Computed values

At the r2SCAN level, CrVO4-type VPO4 (Cmcm) shows a shear modulus G of 70 GPa and a Young's modulus (Y) of 175 GPa.
At the r2SCAN+U level, the (201) surface of TbRhO3 (Pnma) (remark: may be polar) shows a surface energy σ of 1.89 J m-2.
According to r2SCAN, the (011) face of strontium magnesium oxide Sr3MgO4 (Amm2) (remark: perhaps lowered by a distortion) has a surface energy σ of 0.74 J m-2.
According to the relaxation of a second structure type (r2SCAN), half-Heusler ScPtSb (F-43m) has a change in DFT band gap on transformation to the PbFCl-type structure of -0.75 eV and a relative volume change on going to the PbFCl-type phase of -5.7 %.
At the the RPA on the spins' coupling (on r2SCAN+U's orbitals) level, Mn3Si2Se6 (P-31c) shows an E_AFM − EFM (RPA) of -31 meV per magnetic atom.
At the r2SCAN level, intermetallic MgPdBe4 (F-43m) shows a magnetization M of 0.00 μB per atom.
At the r2SCAN level, the (110) face of Ga2Si2O7 (C2/m) shows a surface energy σ of 0.67 J m-2.
According to r2SCAN, the tantalum iron silicide TaFeSi2 (Immm) has a bulk modulus B0 of 208 GPa.
At the r2SCAN level, DyFe6GaGe5 (P-6m2) (remark: 4f moments left out) shows a max. atomic moment of 2.57 μB and an energy change from FM to the most stable non-FM ordering of -17 meV per magnetic atom.
At the r2SCAN level, the nickel iridium oxide NiIrO4 (I41md) shows an average volume per atom of 9.9 Å3/atom.
According to r2SCAN+U, ZnMnFe4O8 (F-43m) has a shear modulus G of 70 GPa and a Young's modulus (Y) of 185 GPa.
According to r2SCAN, the vanadium aluminum carbide V3Al2C (P4132) has a bulk modulus B0 of 200 GPa.
At the HSE06 level, the magnesium vanadium oxide Mg8V5O16 (C2/m) shows a theoretical band-gap energy of 1.91 eV.
At the r2SCAN with independent particles and HSE06's gap level, Li2B2Se5 (Cmcm) (gap: HSE06, wavelength: 589, thickness: 500) shows a polarization anisotropy of the absorption onset of 0.24 eV, an α at λ = 589 nm of 0.00 per μm, a maximum theoretical power conversion efficiency (PCE) of a solar absorber layer 500 nm thick of 3.4 %, a high-frequency dielectric constant ε∞ in the independent-particle approximation of 5.20 and a νd of 10.7.
According to HSE06, As8S3 (R32) has a theoretical Eg (direct) of 2.56 eV.
According to HSE06, the calcium zirconium nitride Ca4ZrN4 (P-1) has a theoretical Eg (direct) of 2.25 eV.